| Crystal | System | Method | Remark | Onset of the O K-edge absorption (where the cross-section reaches 0.25 Mb, with 1 eV broadening, calibrated to ZnO's measured peak, mean over 16 sites) [eV] | Onset of the O K-edge absorption (where the cross-section reaches 0.25 Mb, with 1 eV broadening, calibrated to ZnO's measured peak, lowest of 16 sites) [eV] | Onset of the O K-edge absorption (where the cross-section reaches 0.25 Mb, with 1 eV broadening, calibrated to ZnO's measured peak, highest of 16 sites) [eV] | Scatter (1σ) of the onset of the O K-edge absorption (over 16 sites) [eV] | Onset of the O K-edge absorption (where the cross-section reaches 0.25 Mb, with 1 eV broadening, calibrated to ZnO's measured peak, mean over the 3 sites where it's bonded to 1 Ga and 1 Zn) [eV] | Onset of the O K-edge absorption (where the cross-section reaches 0.25 Mb, with 1 eV broadening, calibrated to ZnO's measured peak, mean over the 3 sites where it's bonded to 2 In and 1 Zn) [eV] |
|---|---|---|---|---|---|---|---|---|---|
| low-density a-InGaZnO₄ (ρ = 5.24 g/cm³) | hydroxyl's O at interstitial H (charge +1) | LAK with a full core hole on r2SCAN geometries | such values missed their lab check; a learned potential made the glass; some sites aren't minima in HSE06; some sites include a lasting rearrangement of the glass | 533.39 | 532.70 | 533.97 | 0.37 | 533.73 | 533.33 |